{"compound": "PO2F", "space_group": "P2_12_12_1, No. 19", "method": "r²SCAN+rVV10 and r²SCAN", "C11 [GPa]": 91.3, "C12 [GPa]": 24.5, "C13 [GPa]": 25.5, "C22 [GPa]": 29.6, "C23 [GPa]": 6.0, "C33 [GPa]": 43.4}
{"compound": "ordered ZnTe0.5Se0.5", "space_group": "P3m1, No. 156", "method": "r²SCAN+rVV10 and r²SCAN", "C11 [GPa]": 95.3, "C12 [GPa]": 43.5, "C13 [GPa]": 33.0, "C33 [GPa]": 117, "C44 [GPa]": 21.5, "C14 [GPa]": -1.0}
{"compound": "Ca2ZnBi2", "space_group": "Cmc2_1, No. 36", "method": "r²SCAN+rVV10 and r²SCAN", "C44 [GPa]": 14.6, "C55 [GPa]": 30.3, "C66 [GPa]": 37.3}
{"compound": "Pr3WO6(BO3)", "space_group": "P6_3, No. 173", "method": "DFT-r2SCAN", "C11 [GPa]": 215, "C12 [GPa]": 94.9, "C13 [GPa]": 88.3, "C33 [GPa]": 203, "C44 [GPa]": 55.4}
{"compound": "TlSb4F13", "space_group": "I-4, No. 82", "method": "DFT-r2SCAN", "C16 [GPa]": 4.7}
{"compound": "Li4Ga3Si3O12Cl", "space_group": "P-43n", "method": "DFT-r2SCAN", "C11 [GPa]": 87.5, "C12 [GPa]": 44.1, "C44 [GPa]": 40.3}
{"compound": "AgGa2AsSe2", "space_group": "I-4m2, No. 119", "method": "r²SCAN+rVV10 and r²SCAN", "C11 [GPa]": 110, "C12 [GPa]": 29.1, "C13 [GPa]": 52.6, "C33 [GPa]": 95.8, "C44 [GPa]": 22.6, "C66 [GPa]": 15.2}
{"compound": "MgAl2GeN4", "space_group": "I-42m", "method": "DFT-r2SCAN", "C11 [GPa]": 280, "C12 [GPa]": 134, "C13 [GPa]": 155, "C33 [GPa]": 253, "C44 [GPa]": 169, "C66 [GPa]": 153}
{"compound": "SrCaGa4O8", "space_group": "Imm2", "method": "DFT-r2SCAN", "C11 [GPa]": 147, "C12 [GPa]": 55.0, "C13 [GPa]": 50.1, "C22 [GPa]": 171, "C23 [GPa]": 74.5, "C33 [GPa]": 161}
{"compound": "Cu2AlBSe4", "space_group": "I-4", "method": "DFT-r2SCAN", "C16 [GPa]": -0.6}
{"compound": "ordered AgAlTe0.5S1.5", "space_group": "C2, No. 5", "method": "DFT-r2SCAN", "C44 [GPa]": 24.3, "C55 [GPa]": 17.2, "C66 [GPa]": 25.0, "C15 [GPa]": -9.7, "C25 [GPa]": 1.2, "C35 [GPa]": 5.0}
{"compound": "Nb2Ir2GaSb", "space_group": "I-42d", "method": "DFT-r2SCAN", "C11 [GPa]": 280, "C12 [GPa]": 148, "C13 [GPa]": 148, "C33 [GPa]": 277, "C44 [GPa]": 88.1, "C66 [GPa]": 89.6}
{"compound": "MgZnTi2O6", "space_group": "R3", "method": "DFT-r2SCAN", "C15 [GPa]": 1.2}
{"compound": "monoclinic Cu2GeS3", "method": "DFT-r2SCAN", "C11 [GPa]": 145, "C12 [GPa]": 56.9, "C13 [GPa]": 48.0, "C22 [GPa]": 146, "C23 [GPa]": 48.7, "C33 [GPa]": 143}
{"compound": "RhSbTe", "space_group": "P2_13, No. 198", "method": "DFT-r2SCAN", "C11 [GPa]": 236, "C12 [GPa]": 52.5, "C44 [GPa]": 62.1}
{"compound": "Pb2NbO2(SeO3)2Cl", "space_group": "P21", "method": "DFT-r2SCAN", "C44 [GPa]": 25.0, "C55 [GPa]": 24.2, "C66 [GPa]": 28.9, "C15 [GPa]": 6.7, "C25 [GPa]": 5.5, "C35 [GPa]": -3.3}